{"formula": "HBr adsorbate on Si(111) with a complete Si–Cl termination layer", "case": "coverage 0.87 per nm², intact", "xc": "RPBE-D3//r2SCAN+rVV10", "remark": "not checked against measurements", "adsorption energy (negative if bound) [eV]": -0.16}
{"formula": "chlorine occupying one sulfur site in a single layer of 2H-MoS2 in vacuum with both in-plane lattice constants expanded by 2%", "xc": "r2SCAN+rVV10", "remark": "such values missed their lab check", "(0/+1) defect level above the top of the valence band [eV]": 0.83, "(0/+1) defect level below the bottom of the conduction band [eV]": 0.47, "ε(+1/0) − E_vac [eV]": -5.19}